Calculated properties

GdSH (space group P4/nmm, No. 129), at 2 GPa by HSE06 → total magnetic moment per atom 2.33 μB per atom
Hf4Mn2Fe3Co3 (space group R-3m) by PBEsol (remark: doubtful) → total magnetic moment per atom 0.63 μB per atom
RhRb3O4 (space group I4/mmm, No. 139), uniaxial strain ∥ [100]: -3% by PBEsol → total magnetic moment per atom 0.25 μB per atom
HoNaS2 (space group R-3m, No. 166) by r2SCAN50 (remark: not the ground state) → total magnetic moment per atom 1.00 μB per atom
IrNa2F6 (space group P-31m, No. 162), at 15 GPa by LDA (remark: doubtful: it relaxed to a cell whose proportions differ from the given one's by over 8%) → total magnetic moment per atom 0.10 μB per atom
Co6PtIrSi4 (space group Pm, No. 6), under biaxial strain of -1% in the (001) plane by r2SCAN → total magnetic moment per atom 0.38 μB per atom
CoCaF5 (space group Immm, No. 71) by PBEsol (remark: doubtful: it relaxed to a cell whose proportions differ from the given one's by over 8%) → total magnetic moment per atom 0.00 μB per atom
VSn4Se10 (space group P-3m1) by LDA → total magnetic moment per atom 0.08 μB per atom